First-principles data

Task: estimate the HSE06 result for In on the Li site in trigonal LiNbO3 (remark: a further charge may be stable).
Answer: highest stable charge state 2 e and lowest stable net charge 0.00 e

Task: estimate the DD-RSH-CAM result for B on the Y site in YAG (Y3Al5O12) in Ia-3d.
Answer: highest stable charge state 4 e

Q: What does DD-RSH-CAM give for Pt on the C site in 4H-SiC (substitutional site 2a, coordination number 4 with Si ligands, mean bond length at the site 1.89 Å)?
A: The highest stable charge state is 2 e.

Q: What does DD-RSH-CAM give for W on Al's site in zinc-blende AlP in F-43m (remark: a charge may not be stable)?
A: The highest stable charge state is 2 e and the lowest stable net charge is -1 e.